DFT results

r²SCAN run on Ca5VO6 (C2/m) finished: phonon MFP at 50% of cumulative κ_L at 300 K from the Boltzmann transport equation with r2SCAN = 70.8 nm, r2SCAN BTE 4ph share of heat-carrying phonon scattering at T = 300 K = 7.0 %
r²SCAN run on pyrochlore Y2Mn2O7 finished: phonon MFP at 50% of cumulative κ_L at 300 K from the Boltzmann transport equation with r2SCAN = 55.5 nm, r2SCAN BTE 4ph share of heat-carrying phonon scattering at T = 300 K = 15.8 %